## rhombohedral GeTe [R3m], polar rhombohedral phase, resolved shear on (0001) in [-12-10], other stresses zero
DFT (r2SCAN) results
remark: past the peak, where the crystal may have given way
normal strain εn across the shear plane at γ = 6.1%: -0.6 %

## LiTaO3 [R3c], LiNbO3-type structure, in biaxial tension in (0001), equal strains in the plane, free along its normal
DFT (r2SCAN) results
out-of-plane strain at 0.8% biaxial strain: -0.5 %
out-of-plane strain at 2% biaxial strain: -1.1 %
out-of-plane strain at 4% biaxial strain: -2.1 %
out-of-plane strain at 6% biaxial strain: -2.8 %